DFT results

α-quartz silicon dioxide (space group P3₂21, trigonal), C atom occupying an O lattice site adjacent to a Ge atom occupying a Si lattice site, charge 0, C1 symmetry, atom: the defect's C, with 1 Si and 1 Ge as neighbours
functional: r2SCAN
angle at the carbon atom between its bonds to Si and Ge: 139 deg